DFT results

- rhombohedral Zr<sub>3</sub>O (R-3c): GGA-PBEsol calculated bandgap 0.00 eV
- Sr3Al2S6 (I4/mmm): r²SCAN (remark: doubtful: the gap is so narrow that the bands may be inverted) directional harmonic mean hole mass ⟨1/m<sub>h</sub>*⟩⁻¹ 0.517 m_0
- trigonal Ti<sub>6</sub>CO<sub>2</sub> (P-31m): r²SCAN unit-cell edge length a 5.183 Å, lattice constant c 4.785 Å, D<sub>calc</sub> 4.941 g/cm^3, mean distance to the closest neighbouring atom 2.096 Å
- A15 Mo<sub>3</sub>Ge: r²SCAN (remark: doubtful: two programs disagree under PBEsol) D(E) averaged from about 0.4 eV below to about 0.4 eV above E<sub>F</sub> 0.484 states/eV per atom
- A15 W: GGA-PBEsol (remark: doubtful) D(E) averaged from about 0.2 eV below to about 0.2 eV above E<sub>F</sub> 0.307 states/eV per atom
- rhombohedral LaCu (R-3m), on the lattice of SrCu: HSE calculated bandgap 0.00 eV
- Ta2Re2S7Se (P3m1): rVV10 second-order elastic constant C<sub>13</sub> 13.75 GPa, second-order elastic constant C<sub>33</sub> 62.11 GPa, second-order elastic constant C<sub>44</sub> 10.31 GPa, maximum spin magnetic moment on a single atom 0.311 μ_B, polycrystalline Poisson's ratio ν (Hill average) 0.321
- hexagonal Zr<sub>3</sub>RhCu<sub>2</sub>Al<sub>3</sub> (P-62m): MACE-MPA-0 (machine-learned potential) VRH shear modulus G 53.05 GPa, VRH-averaged elastic modulus E 137.6 GPa, second-order elastic constant C<sub>11</sub> 172.1 GPa, second-order elastic constant C<sub>12</sub> 69.52 GPa, second-order elastic constant C<sub>13</sub> 94.04 GPa, second-order elastic constant C<sub>33</sub> 158.2 GPa
- ZrHf2Mo (P4/mmm): GGA-PBEsol wavenumber of the lowest-lying optical phonon at the Brillouin zone centre (negative if imaginary) 74.20 1/cm
- rhombohedral SbScO<sub>3</sub> (R3m): HSE V/N 14.8 Å3/atom
- orthorhombic Ag<sub>2</sub>CdPbS<sub>2</sub>Se<sub>2</sub> (Fmm2), +3.6% shear strain between [100] and [010]: HSE12+SOC total energy per atom referenced to zero strain 0.829 meV per atom, shear stress σ<sub>s</sub> 0.273 GPa
- hexagonal Ti<sub>2</sub>TaCu<sub>6</sub> (P6/mmm): optB88-vdW calculated bandgap 0.00 eV
- MgGeO3 (R32): r²SCAN second-order elastic constant C<sub>33</sub> 390.5 GPa, second-order elastic constant C<sub>44</sub> 110.5 GPa, polycrystalline Poisson's ratio ν (Hill average) 0.261, v<sub>L</sub> (polycrystal) 8.355 km/s, isotropic aggregate V<sub>S</sub> 4.755 km/s, Debye temperature from elastic wave velocities 740.3 K [expt.: MgGeO3 (ilmenite structure, R-3): longitudinal speed of sound 7.97 km/s (polycrystal), transverse speed of sound 4.21 km/s (polycrystal)]
- PdNiGe (P4/nmm), -1% uniaxial strain along [001]: r²SCAN+rVV10 calculated bandgap 0.00 eV
- rhombohedral MgLa<sub>2</sub>HfO<sub>6</sub> (R-3): HSE calculated minimum direct band gap 6.453 eV, directional harmonic mean hole mass ⟨1/m<sub>h</sub>*⟩⁻¹ 1.054 m_0
- MoV2S6 (R-3), +2.4% uniaxial strain along [11-20], other dimensions held: r²SCAN+rVV10 D(E) averaged from about 0.2 eV below to about 0.2 eV above E<sub>F</sub> 0.617 states/eV per atom, total energy per atom referenced to zero strain 5.438 meV per atom, tension-positive uniaxial stress 3.983 GPa
- trigonal Li<sub>3</sub>Lu<sub>2</sub>ScTe<sub>6</sub> (P-31m): r²SCAN+D3(BJ)-ATM directional harmonic mean hole mass ⟨1/m<sub>h</sub>*⟩⁻¹ 0.302 m_0, highest Γ-point phonon frequency of the simulation cell 291.2 1/cm, ΔE<sub>mix</sub> vs. P-3m1 LiLuTe<sub>2</sub> and P-3m1 LiScTe<sub>2</sub> 2.863 meV per atom
- SrRuCoAs2 (I-4m2): r²SCAN+SOC V/N 19.1 Å3/atom
- tetragonal ScPt<sub>2</sub>In (P4/mmm): PET-OMAD-S (machine-learned potential) VRH shear modulus G 43.37 GPa, VRH-averaged elastic modulus E 118.2 GPa, second-order elastic constant C<sub>11</sub> 173.8 GPa, second-order elastic constant C<sub>12</sub> 140.9 GPa, second-order elastic constant C<sub>13</sub> 110.1 GPa, second-order elastic constant C<sub>33</sub> 220.5 GPa
- orthorhombic La<sub>2</sub>InGa<sub>3</sub>Al<sub>4</sub> (Amm2), +0.8% uniaxial strain along [001]: r²SCAN D(E) averaged from about 0.2 eV below to about 0.2 eV above E<sub>F</sub> 0.493 states/eV per atom, total energy per atom referenced to zero strain 0.294 meV per atom, tension-positive uniaxial stress 0.462 GPa
- tetragonal FeSb<sub>2</sub> (I4/mcm), on the lattice of FeBi2: HISS magnetic moment 1.06 μB per atom
- GeSiC (P3m1), -3% uniaxial strain along [0001], other dimensions held: r²SCAN mean distance to the closest neighbouring atom 1.942 Å, smallest first-neighbour distance of germanium 1.944 Å, maximum first-shell Ge–neighbour separation r<sub>max</sub> 2.030 Å
- CaLuNO (Pmma): r²SCAN V/N 16.0 Å3/atom
- orthorhombic InVO<sub>4</sub> (Cmcm): HSE06+BSE E<sub>B</sub> of the lowest-lying direct exciton 1.049 eV, E<sub>opt</sub> (first bright exciton) 3.745 eV, BSE refractive index at 589 nm 2.104
- tetragonal Na<sub>3</sub>LiSe<sub>2</sub> (P-4m2): MACE-MPA-0 (machine-learned potential) V/N 25.0 Å3/atom
- tetragonal Ti<sub>2</sub>Ru (P4/mmm): GGA-PBEsol D(E) averaged from about 0.2 eV below to about 0.2 eV above E<sub>F</sub> 0.902 states/eV per atom, direction-averaged ω<sub>p</sub> 4.237 eV, basal-plane Drude plasma energy ħω_p 4.612 eV, ħω_p,c 3.364 eV, direction-averaged ρλ 9.753 10⁻¹⁶ Ω m², in-plane ρ<sub>0</sub> × λ (⊥ c) 8.492 10⁻¹⁶ Ω m²
- monoclinic SnZrPb<sub>2</sub>O<sub>7</sub> (C2): HSE formation energy from the elements -1.48 eV per atom
- ZrNb2Pd3Zn6 (Imm2): TM (remark: doubtful: it includes the strain energy of another functional's geometry) formation energy from the elements -0.28 eV per atom
- tetragonal MgMoIr<sub>2</sub> (P4/mmm): PET-OMat-S (machine-learned potential) formation energy from the elements -0.36 eV per atom
- monoclinic Hf<sub>2</sub>ZrPtSe<sub>7</sub>Te (Pm): HSE06+D3(BJ) calculated bandgap 0.32 eV
- monoclinic LaPbSOCl (Pm): r²SCAN+rVV10 (remark: doubtful: the cell and its end members may not have kept one structure) ΔE<sub>mix</sub> vs. P21/m LaPbO<sub>2</sub>Cl and P21/m LaPbS<sub>2</sub>Cl 36.70 meV per atom
- orthorhombic LiMgGaO<sub>3</sub> (Imm2): SevenNet-l3i5 (machine-learned potential) highest Γ-point phonon frequency of the simulation cell 565.2 1/cm